Computed values

## Ga2TiS4 (space group P-3m1), double counting: fixed, bands: pbesol, kelvin: 600
PBEsol+DMFT at 600 K with a fixed double counting, paramagnetic results
gap in the paramagnetic DMFT spectral function: 0.0 eV
DMFT mass renormalization: 2.15
coefficient of the T-linear electronic heat capacity per formula unit in DMFT: 14.5 mJ/(mol K²)
largest persistent on-site moment along one axis in the paramagnetic DMFT solution: 0.97 μB
max. local √⟨m_z²⟩ (DMFT): 1.79 μB

## Fe3Co4Sn (space group P4/mmm), double counting: fixed, bands: r2scan, kelvin: 600
r2SCAN+DMFT at 600 K with a fixed double counting, paramagnetic results
gap in the paramagnetic DMFT spectral function: 0.0 eV
largest persistent on-site moment along one axis in the paramagnetic DMFT solution: 2.53 μB
max. local √⟨m_z²⟩ (DMFT): 2.76 μB

## ScCoGe (space group P-62m, hexagonal), double counting: fixed, kelvin: 600
PBEsol+DMFT at 600 K with a fixed double counting, paramagnetic results
gap in the paramagnetic DMFT spectral function: 0.0 eV
DMFT mass renormalization: 1.60
coefficient of the T-linear electronic heat capacity per formula unit in DMFT: 7.5 mJ/(mol K²)
largest persistent on-site moment along one axis in the paramagnetic DMFT solution: 0.40 μB
max. local √⟨m_z²⟩ (DMFT): 1.50 μB

## Heusler Co2MnSi, double counting: fixed, kelvin: 1200
PBEsol+DMFT at 1200 K with a fixed double counting, paramagnetic results
gap in the paramagnetic DMFT spectral function: 0.0 eV
largest persistent on-site moment along one axis in the paramagnetic DMFT solution: 3.20 μB
max. local √⟨m_z²⟩ (DMFT): 3.40 μB
experimental value: Co2MnSi (full-Heusler, Fm-3m): band gap 0 eV (metallic, no gap)

## Co4Zn5 (space group I4/mmm, tetragonal), double counting: fixed, bands: r2scan, kelvin: 600
r2SCAN+DMFT at 600 K with a fixed double counting, paramagnetic results
gap in the paramagnetic DMFT spectral function: 0.0 eV
largest persistent on-site moment along one axis in the paramagnetic DMFT solution: 0.67 μB
max. local √⟨m_z²⟩ (DMFT): 1.48 μB

## NbCrC (space group P4/nmm, tetragonal), double counting: fixed, bands: pbesol, kelvin: 600
PBEsol+DMFT at 600 K with a fixed double counting, paramagnetic results
gap in the paramagnetic DMFT spectral function: 0.0 eV
DMFT mass renormalization: 1.31
coefficient of the T-linear electronic heat capacity per formula unit in DMFT: 6.2 mJ/(mol K²)
largest persistent on-site moment along one axis in the paramagnetic DMFT solution: 0.33 μB
max. local √⟨m_z²⟩ (DMFT): 2.05 μB

## ThCo2Si2 (space group I4/mmm, tetragonal), double counting: fixed, bands: r2scan, kelvin: 600
r2SCAN+DMFT at 600 K with a fixed double counting, paramagnetic results
gap in the paramagnetic DMFT spectral function: 0.0 eV
DMFT mass renormalization: 1.49
largest persistent on-site moment along one axis in the paramagnetic DMFT solution: 0.28 μB
max. local √⟨m_z²⟩ (DMFT): 1.36 μB

## KTiTe2 (space group Cm, monoclinic), double counting: fixed, bands: pbesol, kelvin: 600
PBEsol+DMFT at 600 K with a fixed double counting, paramagnetic results
gap in the paramagnetic DMFT spectral function: 0.0 eV
DMFT mass renormalization: 1.86
coefficient of the T-linear electronic heat capacity per formula unit in DMFT: 30.3 mJ/(mol K²)
largest persistent on-site moment along one axis in the paramagnetic DMFT solution: 0.75 μB
max. local √⟨m_z²⟩ (DMFT): 1.68 μB

## TiMn2GaC2 (space group P6_3/mmc, hexagonal), double counting: fixed, bands: r2scan, kelvin: 600
r2SCAN+DMFT at 600 K with a fixed double counting, paramagnetic results
gap in the paramagnetic DMFT spectral function: 0.0 eV
largest persistent on-site moment along one axis in the paramagnetic DMFT solution: 1.26 μB
max. local √⟨m_z²⟩ (DMFT): 2.25 μB

## Ti2FeRh2Sn2 (space group P-4m2, tetragonal), double counting: fixed, bands: pbesol, kelvin: 600
PBEsol+DMFT at 600 K with a fixed double counting, paramagnetic results
gap in the paramagnetic DMFT spectral function: 0.0 eV
DMFT mass renormalization: 2.26
coefficient of the T-linear electronic heat capacity per formula unit in DMFT: 42.0 mJ/(mol K²)
largest persistent on-site moment along one axis in the paramagnetic DMFT solution: 1.27 μB
max. local √⟨m_z²⟩ (DMFT): 2.04 μB

## LiFe3PdGa3Al2 (space group P4/nmm), double counting: fixed, kelvin: 600
PBEsol+DMFT at 600 K with a fixed double counting, paramagnetic results
gap in the paramagnetic DMFT spectral function: 0.0 eV
DMFT mass renormalization: 1.59
coefficient of the T-linear electronic heat capacity per formula unit in DMFT: 35.5 mJ/(mol K²)
largest persistent on-site moment along one axis in the paramagnetic DMFT solution: 0.60 μB
max. local √⟨m_z²⟩ (DMFT): 1.74 μB

## Co2Ti3N3 (space group I4/mmm, tetragonal), double counting: fixed, bands: r2scan, kelvin: 600
r2SCAN+DMFT at 600 K with a fixed double counting, paramagnetic results
gap in the paramagnetic DMFT spectral function: 0.0 eV
largest persistent on-site moment along one axis in the paramagnetic DMFT solution: 1.05 μB
max. local √⟨m_z²⟩ (DMFT): 1.65 μB